{"formula": "vanadium platinum telluride (VPtTe₄)", "sg": "#10", "case": "+3% biaxial strain in the (100) plane", "xc": "r²SCAN+rVV10", "mean density of states in a window of roughly ±0.2 eV centred on E_F [states/eV per atom]": 0.480, "electron spin polarization in an energy window around E_F [%]": 27.15, "highest spin moment of any atom [μ_B]": 1.922}
{"formula": "HfZr2Nb2N5", "sg": "R3m", "case": "on the lattice of HfTi2Nb2N5", "xc": "DFT-LDA", "mean density of states in a window of roughly ±0.2 eV centred on E_F [states/eV per atom]": 0.323}